Computed values

crystal  space group  system  functional  remark  result
OsInO4  P21/c  -  MACE-MPA-0 (machine-learned potential)  -  incompressibility 170 GPa
MoCo₂  Immm  under biaxial strain of +2% in the (001) plane  BLYP  -  net spin moment 0.41 μB per atom
WC  Cmcm  -  LDA  -  mean density of states in a window of roughly ±0.2 eV centred on EF 0.417 states/eV per atom; average Fermi velocity 7.176 10⁵ m/s
CdHgZn2S4  Cm  at 4 GPa  SevenNet-0 (machine-learned potential)  without LO-TO splitting  highest-frequency Γ mode without LO–TO splitting 306 cm-1
BaSrTi2O6  Fm-3m  -  rigid-ion Morse (force field)  -  cell volume per atom 12.5 A^3/atom
ordered Al₀.₅Ga₀.₅VO₄  Cm  -  WC  -  mixing energy relative to AlVO₄ and GaVO₄ in the C2/m structure 5.785 meV per atom
AuAl  Pnma  -  vdW-DF-C09  doubtful: it relaxed to a cell whose proportions differ from the given one's by over 8%  cell volume per atom 17.2 A^3/atom
ordered CdS₀.₇₅Se₀.₁₂₅Te₀.₁₂₅  R3m  under uniaxial strain of +1% in the [0001] direction  PBEsol  -  cell volume per atom 26.3 A^3/atom